First-principles data

LDA run on PbH2 in P42/mnm, at 16 GPa finished: density of electronic states g(E) within roughly 0.2 eV on either side of the Fermi level = 0.131 states/eV per atom
LDA run on CrN in P-6m2 finished: density of electronic states g(E) within roughly 0.2 eV on either side of the Fermi level = 0.640 states/eV per atom, Fermi-surface average of vF = 3.592 10⁵ m/s
r2SCAN run on CrMnO4 in Cmmm finished: density of electronic states g(E) within roughly 0.2 eV on either side of the Fermi level = 0.203 states/eV per atom, spin polarization ratio near the Fermi energy = -99.04 %, maximum spin magnetic moment on a single atom = 2.617 μB
PBE run on Hf2Ti2MoN5 in R3m finished: density of electronic states g(E) within roughly 0.2 eV on either side of the Fermi level = 0.442 states/eV per atom
WC run on MnTe in P63/mmc, +6.75% shear strain between [11-20] and [0001] (remark: doubtful) finished: density of electronic states g(E) within roughly 0.2 eV on either side of the Fermi level = 0.347 states/eV per atom
r2SCAN run on SnGe3 in P-4m2, +2% (100) biaxial strain finished: density of electronic states g(E) within roughly 0.2 eV on either side of the Fermi level = 0.040 states/eV per atom, energy relative to the unstrained structure = 8.382 meV/atom, average in-plane stress (tensile positive) = 2.583 GPa
PBEsol run on hcp lanthanum in P6_3/mmc, (0001) plane strained biaxially by +1.6%, remaining dimensions unchanged finished: density of electronic states g(E) within roughly 0.2 eV on either side of the Fermi level = 1.868 states/eV per atom, energy relative to the unstrained structure = 3.297 meV/atom, average in-plane stress (tensile positive) = 0.901 GPa
PBE run on anti-CdI2-type dititanium oxide, +0.5% (0001) biaxial strain finished: density of electronic states g(E) within roughly 0.2 eV on either side of the Fermi level = 0.363 states/eV per atom
LDA run on perovskite SrVO3, -1% (110) biaxial strain finished: density of electronic states g(E) within roughly 0.2 eV on either side of the Fermi level = 0.330 states/eV per atom
r2SCAN run on WTaIr2Co4 in Amm2 finished: density of electronic states g(E) within roughly 0.2 eV on either side of the Fermi level = 0.383 states/eV per atom, spin polarization ratio near the Fermi energy = -18.51 %, maximum spin magnetic moment on a single atom = 1.131 μB
LDA run on TiNbRu4 in F-43m finished: density of electronic states g(E) within roughly 0.2 eV on either side of the Fermi level = 1.176 states/eV per atom
r2SCAN run on Mo4IrPt2Ag in Pmm2, (001) plane strained biaxially by +1.5%, remaining dimensions unchanged finished: density of electronic states g(E) within roughly 0.2 eV on either side of the Fermi level = 0.666 states/eV per atom, energy relative to the unstrained structure = 13.55 meV/atom, average in-plane stress (tensile positive) = 9.260 GPa
rSCAN run on GaAlBi2 in P3m1 (remark: doubtful: the k-mesh, or the interpolation on it, may be too coarse) finished: density of electronic states g(E) within roughly 0.2 eV on either side of the Fermi level = 0.019 states/eV per atom
PBEsol run on SrAl4 in I4/mmm (remark: doubtful) finished: density of electronic states g(E) within roughly 0.2 eV on either side of the Fermi level = 0.240 states/eV per atom
r2SCAN run on SnSeTe, nanosheet, constrained to the MoSeTe lattice (remark: doubtful) finished: density of electronic states g(E) within roughly 0.2 eV on either side of the Fermi level = 0.429 states/eV per atom
PBE run on CaAl2Ge2 in P-3m1, +1.6% uniaxial strain along [0001] finished: density of electronic states g(E) within roughly 0.2 eV on either side of the Fermi level = 0.101 states/eV per atom, energy relative to the unstrained structure = 1.288 meV/atom, uniaxial stress (+ tensile, − compressive) = 1.293 GPa